{"compound": "PbCdI4", "space_group": "P2/m", "system": "sheet, 2 layers", "method": "MACE-MPA-0+D3(BJ) (machine-learned potential)", "cleavage energy [J/m2]": 0.21}
{"compound": "SnSi5(010) surface", "space_group": "#44", "system": "d_slab = 17.8 Å, hydrogen termination", "method": "DFT (PBE)", "ionization energy [eV]": 4.26}
{"compound": "ZnWO4", "space_group": "C2/c", "method": "HSE06@PBE", "theoretical band gap [eV]": 5.14}
{"compound": "TaWSi4", "space_group": "C2/m", "method": "DFT (PBE)", "lattice constant a [Å]": 8.655, "lattice constant b [Å]": 3.259, "lattice constant c [Å]": 6.516}